Computed values

2H-MoTe2 (P63/mmc), Ag on Mo's site by r2SCAN+rVV10 → nearest-neighbor Ag-Te distance (charge state +1) 2.76 Å, Δr(Ag) from the lattice site, q = +1 0.01 Å, nearest-neighbor Ag-Te distance (charge state 0) 2.68 Å, Δr(Ag) from the lattice site, q = 0 0.55 Å, nearest-neighbor Ag-Te distance (charge state -1) 2.67 Å, Δr(Ag) from the lattice site, q = -1 0.55 Å